Computed values

Within r²SCAN with HSE06 band edges, a chromium interstitial in alpha-quartz SiO2 (remark: a lower state may be missing; an unsure finite-size correction; such peaks were too low in GaN) is found to have a vertical emission energy for radiative electron capture by the +2 state of 2.76 eV.

A metal with a share of the trapped electrons at an O vacancy holding one H (charge -1; with two electrons trapped on metals) in a-InGaZnO (In:Ga:Zn = 4:1:1) was studied in LAK on r²SCAN geometries (remark: such values missed their lab check, which had only other elements; a learned potential made the glass; most sites may ionize in a larger cell; some sites aren't minima in HSE06; some sites include a lasting rearrangement of the glass; most sites are probably less stable than at charge +1), where its mean absolute ¹¹⁵In NQCC (C_Q) for the 3 sites with 5 O in the first coordination shell equals 198 MHz.

S substituting for Si at the Σ9 (221)[1-10] symmetric tilt grain boundary in fluorite CoSi2 (2.36 solute atoms per nm²) was studied in LAK + Landauer transport (remark: the same calculation in r2SCAN missed its lab check on pure metals' clean boundaries; may not be converged), where its solute-induced increase in specific grain boundary resistance equals -0.15 fΩ m², its areal resistance equals 1.90 fΩ m², its average electron reflection coefficient equals 60.5 % and its Landauer conductance per unit area equals 0.3183 ×10¹⁵ S/m².

Within harmonic transition-state theory on rev-vdW-DF2, the reaction Mo((CH3)3CN)2(N(CH3)2)2* + O* → Mo((CH3)3CN)2(CH3NCH2)(N(CH3)2)* + OH* on Mo(110) precovered with 9.1 O per nm² (slab cell with a surface area of 1.75 nm²) (remark: this method missed its lab check on clean surfaces' barriers; the layer rearranges into a higher form than its reference, and a lower one may exist; may be too fast, as any rise to the separated fragments isn't counted) is found to have a lg(kf/s⁻¹) at 200 °C, site-normalised, unit coverages of -0.4, a lg(kf/s⁻¹) at 300 °C, site-normalised, unit coverages of 1.9 and a lg(kf/s⁻¹) at 400 °C, site-normalised, unit coverages of 3.5.

Within r²SCAN-D4/SMD//B3LYP-D4 with no outer waters, the aqueous equilibrium [Fe(CN)3(H2O)3]⁻ + CN⁻ ⇌ [Fe(CN)4(H2O)2]²⁻ + H2O (ligand, in any protonation state: cyanide) (remark: the same calculation in ωB97M-V/SMD missed its lab check; the method's mean absolute error on like measurements is 8.8 log units; a species may have a lower form) is found to have a log10 of the complex formation constant at 25 °C of 21.7.

the aqueous equilibrium [VO2(OH)2]⁻ + C2H2O4 ⇌ [VO2(C2O4)(H2O)]⁻ + H2O (ligand, in any protonation state: oxalate) was studied in r²SCAN-D4/SMD//B3LYP-D4 with no outer waters (remark: not checked against measurements, and ωB97M-V/SMD's mean absolute error on binding constants is 8.1 log units), where its log K at 25 °C equals 7.4.

Within PBE0-D3(BJ)/SMD//B3LYP-D4, W–O bond cleavage in WO2(OH)-OWO2OH (a cluster model of WO3) by HF in aqueous solution (1 M etchant, 3 more waters treated explicitly, bond from the metal to the incoming group forms first) (remark: this method missed its lab check; includes the metal's uptake of water; the metal may hold too few waters; forms with a further bridge, which can be much lower, were left out) is found to have a ΔG of the reactant complex vs. separated reactants (25 °C) of -9.6 kJ mol⁻¹, a Gibbs free energy change from the separated reactants to the bond-intact intermediate bearing a new non-water ligand on the metal center at 25 °C of -42.0 kJ mol⁻¹, a ΔG_TS2 relative to the free reactants (W-O breaking, T = 25 °C) of -0.6 kJ mol⁻¹ and a Gibbs free energy change from the separated reactants to the product complex at 25 °C of -9.0 kJ mol⁻¹.

An In atom (with a share of the trapped electrons; neighbours O at 2.14, 2.20, 2.23 and 2.23 Å; nearest metal Zn at 2.58 Å; 1.97 Å from the defect) at an O vacancy holding one H (charge -1; as H on metal; the missing O was bonded to 1 In, 1 Ga and 1 Zn; nearest metals Zn at 1.6 Å, In at 2.0 Å, Ga at 2.5 Å, Zn at 3.1 Å and Zn at 3.5 Å) in a-InGaZnO4 (cooling rate 270 K/ps) was studied in r²SCAN ΔSCF (remark: not checked against measurements; a learned potential made the glass; it may ionize in a larger cell; metals trap two of the electrons, and in HSE06 such forms are almost never as stable as charge +1; includes a lasting rearrangement of the glass; without the cell's charged background, about 0.2 eV higher per unit of positive charge), where its indium 3d core-level binding energy minus its mean value in the film without defects equals -0.72 eV.

the aqueous cleavage of the Si-C bond of SiF3-CH3 (a cluster model of a low-k organosilicate) by acid hydrolysis with H3O⁺ (4 further explicit waters, etchant at 1 mol/L, associative path) was studied in B3LYP-D4/C-PCM (remark: this method missed its lab check; probably too high, as the hydronium must stay beside the bond), where its free energy rise between the two structures that determine the ωB97M-V barrier (25 °C) equals 175.5 kJ mol⁻¹.

the gas-phase ion-pair formation e⁻ + HfCp(NH2)2 → Hf(NH2)2⁺ + Cp⁻ + e⁻ was studied in B2GP-PLYP-D3(BJ)//ωB97X-D3(BJ) (remark: not checked against measurements), where its minimum energy thermochemically required for the reaction at 0 K equals 8.83 eV.

Within ωB97M-V/C-PCM//B3LYP-D4, the reaction of HF2⁻(aq) with the low-k SiOCH model cluster Si(CH3)2F-OSiH3 that cleaves the Si–O bond (3 added explicit waters, c(etchant) = 1 mol/L, along the associative path) (remark: this method missed its lab check; the change with temperature is unreliable) is found to have a log10(k_Eyring/s⁻¹) per bond at 80 °C with 1 mol/L etchant of 1.6.

Within optB88-vdW//r²SCAN+rVV10, the reaction O-H* + Mo(NtBu)2(NMe2)2 → O-Mo(NtBu)(NHtBu)(NMe2)2* (Mo(NtBu)2(NMe2)2 = bis(tert-butylimido)bis(dimethylamido)molybdenum) on β-Si3N4(0001) surface with OH and NH densities of 6.0 and 6.0 nm⁻², respectively (in-plane cell area 1.50 nm²) (remark: r2SCAN+rVV10 missed its lab check on barriers; a lower path may exist; the slab has a lower form) is found to have an activation barrier relative to the adsorbed state of 0.55 eV and a transition-state level, with the zero of energy at the separated reactants of -0.76 eV.